DFT results

compound  space group  case  theory  remark  result
ordered Ba<sub>0.5</sub>Sr<sub>0.5</sub>PtSn<sub>3</sub>  Amm2, #38  -  DFT-PBEsol  -  DOS within ~0.4 eV of E<sub>F</sub> 0.359 states/eV per atom; max. Γ phonon freq. (computed cell) 191.6 cm^-1; formation energy referenced to the I4mm phases of BaPtSn<sub>3</sub> and SrPtSn<sub>3</sub> 0.345 meV/atom
Zr4RhCu3  R-3m  Pt substituting for Rh, 1 in 4  DFT-HSE06  -  DOS within ~0.4 eV of E<sub>F</sub> 0.644 states/eV per atom
VHf<sub>2</sub>NbC<sub>4</sub>  P-1, #2  -  HSE12  -  DOS within ~0.4 eV of E<sub>F</sub> 0.286 states/eV per atom
VCo<sub>7</sub>  Fm-3m, #225  -  DFT-PBEsol  doubtful  DOS within ~0.4 eV of E<sub>F</sub> 1.244 states/eV per atom; spin polarization near E<sub>F</sub> -33.40 %; largest single-site spin moment (m<sub>max</sub>) 1.597 Bohr magnetons
Mn<sub>3</sub>Fe<sub>3</sub>Ge<sub>2</sub>  P-6m2, #187  point defect As<sub>Ge</sub> (site 1 of 2), 1/6 substitution  DFT-r2SCAN  -  DOS within ~0.4 eV of E<sub>F</sub> 0.711 states/eV per atom; spin polarization near E<sub>F</sub> -35.41 %; largest single-site spin moment (m<sub>max</sub>) 3.531 Bohr magnetons
Sc<sub>4</sub>Pt<sub>3</sub>Ga  R-3m, #166  neutral point defect V<sub>Sc</sub> (8-fold site), simulation box of 32 atoms  optB86b-vdW  -  DOS within ~0.4 eV of E<sub>F</sub> 0.670 states/eV per atom
ordered Hf<sub>0.75</sub>Zr<sub>0.25</sub>C  P4/mmm, #123  neutral point defect V<sub>Zr</sub>, simulation box of 32 atoms  HISS  -  DOS within ~0.4 eV of E<sub>F</sub> 0.152 states/eV per atom
TaMnIrRh  I-4m2, #119  neutral point defect Rh<sub>Ir</sub>, simulation box of 32 atoms  DFT-HSE06  -  DOS within ~0.4 eV of E<sub>F</sub> 0.422 states/eV per atom; total spin magnetic moment of the cell 0.000 Bohr magnetons; largest single-site spin moment (m<sub>max</sub>) 4.177 Bohr magnetons